Calculated properties

| crystal | symmetry | system | functional | mean distance from Fe to its 12 nearest neighbours [Å] |
|---|---|---|---|---|
| MnFeIr₄Co₂ | Pmmm, orthorhombic | 1/1 SL | PBEsol | 2.597 |